Computed values

DFT-r2SCAN predicts that W4Fe2O11Te2 [Cmmm, No. 65] has a maximum magnetic moment on an individual atom of 2.99 μB, a magnetization of 0.00 T, a magnitude of the spin polarization at the Fermi level of 0.00 % and an energetic preference for ferromagnetism over the lowest-lying alternative ordering of -64 meV per magnetic atom.